{"formula": "P4S3", "sg": "Pnma", "xc": "r2SCAN+rVV10", "average QTAIM atomic volume of P [Å^3]": 22.2, "average QTAIM atomic volume of S [Å^3]": 27.2}
{"formula": "rhombohedral Pt9Ca2Sr", "sg": "R-3m", "xc": "r2SCAN meta-GGA", "average QTAIM atomic volume of Sr [Å^3]": 16.8, "average QTAIM atomic volume of Ca [Å^3]": 12.7, "average QTAIM atomic volume of Pt [Å^3]": 20.1}
{"formula": "orthorhombic CuGd2KSe4", "sg": "Cmcm", "xc": "r2SCAN+rVV10", "average QTAIM atomic volume of K [Å^3]": 20.4, "average QTAIM atomic volume of Gd [Å^3]": 17.4, "average QTAIM atomic volume of Cu [Å^3]": 14.7, "average QTAIM atomic volume of Se [Å^3]": 34.0}
{"formula": "hexagonal V4GeC2S", "sg": "P-6m2", "xc": "r2SCAN meta-GGA", "average QTAIM atomic volume of V [Å^3]": 8.6, "average QTAIM atomic volume of Ge [Å^3]": 18.9, "average QTAIM atomic volume of C [Å^3]": 11.0, "average QTAIM atomic volume of S [Å^3]": 16.5}